DFT results

nickel dioxide, substitutional N on the O site (NO) in a sheet, 1/24 substitution
functional: PBEsol
remark: doubtful
electron affinity: 7.4 eV